1. CsLi<sub>3</sub>Ba<sub>4</sub>As<sub>3</sub> in P-6m2: r2SCAN+rVV10 crystal density 3.86 g cm⁻³, energy above the convex hull of competing phases 24 meV/atom, E<sub>coh</sub> 3.11 eV/atom, density of states at the Fermi level 0.15 per eV per atom